First-principles data

Compound & Symmetry & Functional & Result \\
\hline
ordered InSb$_{0.125}$As$_{0.875}$ & No. 216 & HSE06 with spin-orbit coupling & band gap with spin-orbit coupling in HSE06 0.07 eV; spin splitting at the valence edge in HSE06 0.000 meV; spin splitting at the conduction edge in HSE06 0.000 meV; linear coefficient of the conduction edge's spin splitting in HSE06 0.00 eV Å; share of Rashba's pattern in the conduction edge's spins in HSE06 0.00 %; valley splitting of the valence edge in HSE06 0.000 meV \\
Mg$_4$Hg$_3$PbSi$_8$P$_{16}$ & No. 82 & HSE06 with spin-orbit coupling & band gap with spin-orbit coupling in HSE06 0.00 eV \\